Computed values

Calculations on Ca2Mg(CO3)3 in P31c with HSE06 hybrid DFT yield a theoretical minimum vertical gap between the valence and conduction bands of 7.16 eV and a bandgap calculated with spin–orbit coupling (SOC) of 6.69 eV.
With HSE06 hybrid DFT, we obtain for AgNO3 (silver nitrate) in R3c a theoretical minimum vertical gap between the valence and conduction bands of 3.74 eV and a bandgap calculated with spin–orbit coupling (SOC) of 3.52 eV.